Simulation summary

Formula & Symmetry & System & Theory & Result \\
\hline
SrCeO3 & P3m1 & -4.5% biaxial strain in the (0001) plane, other dimensions held & DFT (PBE) & minimum optical phonon frequency ω_min at the Γ point (imaginary modes negative) 117.7 cm-1; average high-frequency dielectric constant 5.637; polarization-averaged long-wavelength refractive index 2.374; birefringence (n_e − n_o) -0.173 \\
ordered Sc₀.₇₅Al₀.₂₅N & P4/mmm & - & BLYP & minimum optical phonon frequency ω_min at the Γ point (imaginary modes negative) -163.5 cm-1 \\
Cr6 P1 Sb5 & R32 & - & SevenNet-l3i5 (machine-learned potential) & minimum optical phonon frequency ω_min at the Γ point (imaginary modes negative) 21.08 cm-1 \\
C2 Si1 Ti1 & P3m1 & +1% axial strain along [0001] at fixed cross-section & DFT (PBEsol) & minimum optical phonon frequency ω_min at the Γ point (imaginary modes negative) 197.6 cm-1 \\
Hf1 O4 Ta1 & P4̄m2 & - & MACE-MPA-0 (machine-learned potential) & minimum optical phonon frequency ω_min at the Γ point (imaginary modes negative) -81.38 cm-1 \\
N1 Zr1 & P6₃/mmc & under biaxial strain of -3% in the (0001) plane & WC & minimum optical phonon frequency ω_min at the Γ point (imaginary modes negative) 191.2 cm-1 \\
ordered AlAs₀.₂₅P₀.₇₅ & P4̄3m & +1.5% biaxial (111) strain at constant perpendicular cell length & DFT (PBEsol) & minimum optical phonon frequency ω_min at the Γ point (imaginary modes negative) 118.5 cm-1 \\
ordered Ge₀.₂₅Si₀.₇₅ & P3m1 & under biaxial strain of -3% in the (0001) plane & DFT (PBE) & minimum optical phonon frequency ω_min at the Γ point (imaginary modes negative) 85.33 cm-1 \\